Computed values

[LDA] Pb2TaO4 (I4/mmm): average DOS within approximately ±0.2 eV of the Fermi level = 0.386 states/eV per atom
[HSE06] orthorhombic La₄AsPTe₂ (Pmm2), -1% equibiaxial strain in (001): average DOS within approximately ±0.2 eV of the Fermi level = 0.274 states/eV per atom, strain energy per atom = 2.492 meV atom⁻¹, average in-plane stress (tensile positive) = -1.288 GPa
[WC] ScMnPt2 (P4/mmm), -3.6% biaxial strain in the (001) plane, other dimensions held: average DOS within approximately ±0.2 eV of the Fermi level = 0.514 states/eV per atom, mean magnitude of the group velocity on the Fermi surface = 4.032 10⁵ m/s, spin polarization P close to the Fermi level = -52.94 %, max. atomic spin moment ms = 3.303 Bohr magnetons, orbital contribution to the magnetic moment of the most magnetic element = 0.052 Bohr magnetons, strain energy per atom = 54.81 meV atom⁻¹
[optPBE-vdW] triclinic Ba-Pb compound BaPb (P1̄): average DOS within approximately ±0.2 eV of the Fermi level = 0.466 states/eV per atom
[N12] orthorhombic Ba₃Ge₄ (barium germanide) (Immm): average DOS within approximately ±0.2 eV of the Fermi level = 0.639 states/eV per atom
[LDA] HfTiVTe6 (P3m1), +1.6% biaxial strain in the (0001) plane, other dimensions held: average DOS within approximately ±0.2 eV of the Fermi level = 0.596 states/eV per atom, spin polarization P close to the Fermi level = 43.58 %, max. atomic spin moment ms = 1.353 Bohr magnetons
[r²SCAN+SOC] hexagonal Pu-Ga compound PuGa₂ (P6/mmm): average DOS within approximately ±0.2 eV of the Fermi level = 1.078 states/eV per atom, max. atomic spin moment ms = 5.080 Bohr magnetons, maximum absolute local orbital moment = 1.286 Bohr magnetons
[PBEsol] Zr2Ir3CuSi4 (P-4m2): average DOS within approximately ±0.2 eV of the Fermi level = 0.429 states/eV per atom
[r²SCAN] tetragonal Ru-Pt compound Ru₅Pt₄ (I4/mmm), uniaxially strained by +2% along [110]: average DOS within approximately ±0.2 eV of the Fermi level = 0.856 states/eV per atom, strain energy per atom = 6.323 meV atom⁻¹, uniaxial stress σ (positive in tension) = 7.087 GPa
[mTASK] cubic HgI (mercury iodide) (F4̄3m), at 0.5 GPa: average DOS within approximately ±0.2 eV of the Fermi level = 0.811 states/eV per atom, mean magnitude of the group velocity on the Fermi surface = 3.590 10⁵ m/s
[PBEsol] trigonal Pd-Ni-Au-In compound PdNi₂Au₂In (P3m1) (remark: doubtful: the cells may differ in a second way, such as a distortion that only some of them made, so their differences needn't come from the stated change): average DOS within approximately ±0.2 eV of the Fermi level = 0.664 states/eV per atom
[WC] NbRuIrCu (Pmmm), +1.2% biaxial strain in the (001) plane: average DOS within approximately ±0.2 eV of the Fermi level = 0.916 states/eV per atom, mean magnitude of the group velocity on the Fermi surface = 2.899 10⁵ m/s
[LDA] monoclinic Ir₂Ni₂Ge₃Si (Pm), +3% biaxial strain parallel to (010), zero out-of-plane strain: average DOS within approximately ±0.2 eV of the Fermi level = 0.343 states/eV per atom, strain energy per atom = 32.71 meV atom⁻¹, average in-plane stress (tensile positive) = 11.39 GPa
[HLE17] tetragonal Sc-Au-In compound ScAuIn₅ (P4/mmm), uniaxially strained by -1% along [001]: average DOS within approximately ±0.2 eV of the Fermi level = 0.487 states/eV per atom
[r²SCAN+SOC] tetragonal WGe₂ (tungsten germanide) (I4/mmm): average DOS within approximately ±0.2 eV of the Fermi level = 0.216 states/eV per atom, mean magnitude of the group velocity on the Fermi surface = 4.537 10⁵ m/s
[PBEsol] cubic Cr-Ru compound CrRu₃ (Pm3̄m), uniaxially strained by +2.4% along [001], zero transverse strain: average DOS within approximately ±0.2 eV of the Fermi level = 1.097 states/eV per atom, mean magnitude of the group velocity on the Fermi surface = 4.261 10⁵ m/s, strain energy per atom = 10.61 meV atom⁻¹, uniaxial stress σ (positive in tension) = 10.52 GPa
[rev-vdW-DF2] orthorhombic SrAuSi₂ (strontium gold silicide) (Cmcm): average DOS within approximately ±0.2 eV of the Fermi level = 0.376 states/eV per atom
[N12] AuCuIn2Bi4 (P3m1), +1% biaxial strain in the (0001) plane: average DOS within approximately ±0.2 eV of the Fermi level = 0.515 states/eV per atom
[HSE06] tetragonal Ta-Rh compound TaRh (P4/mmm): average DOS within approximately ±0.2 eV of the Fermi level = 0.578 states/eV per atom, mean magnitude of the group velocity on the Fermi surface = 8.192 10⁵ m/s
[LDA] Sc3AuGa3Ge2 (P-62m): average DOS within approximately ±0.2 eV of the Fermi level = 0.538 states/eV per atom
[r²SCAN] rhombohedral Ba-Ni-Cu compound BaNiCu₂ (R3m), -2% equibiaxial strain in (0001): average DOS within approximately ±0.2 eV of the Fermi level = 0.562 states/eV per atom, mean magnitude of the group velocity on the Fermi surface = 4.818 10⁵ m/s, strain energy per atom = 10.19 meV atom⁻¹, average in-plane stress (tensile positive) = -3.870 GPa
[WC] hexagonal Cd₂WNbN₄ (cadmium tungsten niobium nitride) (P6̄m2), at 7.5 GPa: average DOS within approximately ±0.2 eV of the Fermi level = 0.348 states/eV per atom
[r²SCAN+D3(BJ)] 6R-TaSe2 (R3m): average DOS within approximately ±0.2 eV of the Fermi level = 0.598 states/eV per atom
[vdW-DF-cx] Hf6Ga2Si (P4/mmm): average DOS within approximately ±0.2 eV of the Fermi level = 1.003 states/eV per atom
[WC] Sb (Pm-3m): average DOS within approximately ±0.2 eV of the Fermi level = 0.499 states/eV per atom, mean magnitude of the group velocity on the Fermi surface = 15.79 10⁵ m/s
[LDA] monoclinic Zr₂Nb₂Ge₃ (zirconium niobium germanide) (C2/m): average DOS within approximately ±0.2 eV of the Fermi level = 0.444 states/eV per atom
[PBEsol] BaAs3 (C2/m), -1% uniaxial strain along [001]: average DOS within approximately ±0.2 eV of the Fermi level = 0.110 states/eV per atom, strain energy per atom = 0.458 meV atom⁻¹, uniaxial stress σ (positive in tension) = -0.539 GPa
[r²SCAN+rVV10] trigonal MoSn₂Se₃Te₃ (P3m1): average DOS within approximately ±0.2 eV of the Fermi level = 0.280 states/eV per atom
[HSE06] rhombohedral LaNbP₂ (lanthanum niobium phosphide) (R3̄m), same cell size and shape as LaHfP₂: average DOS within approximately ±0.2 eV of the Fermi level = 0.306 states/eV per atom, mean magnitude of the group velocity on the Fermi surface = 4.842 10⁵ m/s
[r²SCAN] orthorhombic Ru-Cu-Al compound Ru₂CuAl₆ (Immm), same cell size and shape as Ag₂CuAl₆: average DOS within approximately ±0.2 eV of the Fermi level = 0.478 states/eV per atom
[PBEsol] SmInTeSe (R3m): average DOS within approximately ±0.2 eV of the Fermi level = 2.822 states/eV per atom, mean magnitude of the group velocity on the Fermi surface = 0.753 10⁵ m/s, spin polarization P close to the Fermi level = 83.30 %, max. atomic spin moment ms = 5.359 Bohr magnetons
[r²SCAN] rhombohedral Ru-Al compound Ru₆Al (R3̄): average DOS within approximately ±0.2 eV of the Fermi level = 1.151 states/eV per atom